amorphous InGaZnO4 (a-InGaZnO4), Zn atom (with a share of the trapped electrons; neighbours O at 1.99, 2.02 and 2.03 Å; nearest metal In at 2.55 Å; 5.51 Å from the defect) at interstitial H (charge -1; as a hydroxyl; nearest metals Zn at 2.5 Å, Ga at 2.6 Å, Ga at 2.6 Å, Zn at 2.7 Å and In at 3.0 Å)
functional: r2SCAN
remark: a learned potential made the glass; it may ionize in a larger cell; metals trap two of the electrons, and in HSE06 such forms are almost never as stable as charge +1; includes a lasting rearrangement of the glass
number of s electrons gained within the atom's sphere on introducing the defect: 0.08